{"formula": "ordered Au₂Zn₀.₅Cd₀.₅SiSe₄", "sg": "Pm, monoclinic", "xc": "vdW-DF-cx", "remark": "doubtful: it includes the strain energy of another functional's geometry", "energy of mixing from Au2CdSiSe4 and Au2ZnSiSe4 in the Pmn21 structure [meV/atom]": 1.696}